DFT results

crystal  system  functional  remark  result
Si-Si scission by HF2⁻(aq) (Si model cluster: SiH2(OH)-SiH(SiH3)2)  3 additional explicit H₂O, etchant at 1 mol L⁻¹, associative reaction path  r2SCAN-D4/SMD//B3LYP-D4  this method missed its lab check  relative Gibbs energy of the pre-reactive complex (25 °C, separated reactants as zero) 13.2 kJ/mol; activation free energy from the separated reactants to the first transition state (Si–F bond formation) at 25 °C 45.7 kJ/mol; ΔG of the first intermediate (adduct) vs. separated reactants at 25 °C 29.0 kJ/mol; Gibbs free energy of TS2 (Si–Si bond cleavage) relative to the separated reactants at 25 °C 42.0 kJ/mol; relative Gibbs energy ΔG of INT2 (bond cleaved, incoming group bound to the central atom, 25 °C, separated reactants as zero) 28.5 kJ/mol; free energy of the H-transfer transition state TS3 relative to the isolated reactants at 25 °C 25.4 kJ/mol
amorphous 1:1:4 indium-gallium-zinc oxide  Zn atom (bonded to 4 O; 2.58 Å from the defect) at interstitial H (charge -1; as a hydroxyl; nearest metals Ga at 2.4 Å, Zn at 2.5 Å, Zn at 2.6 Å, Ga at 2.8 Å and Ga at 3.0 Å)  r2SCAN  not checked against measurements; a learned potential made the glass; it may ionize in a larger cell; metals trap two of the electrons, and in HSE06 such forms are almost never as stable as charge +1; without the cell's charged background, about 0.2 eV higher per unit of positive charge; with the core hole its sign may differ  initial-state zinc 1s core-electron binding energy minus its mean value in the film without defects 0.25 eV; ΔEB(Zn 1s, initial state) with respect to the same site in the defect-free cell 0.10 eV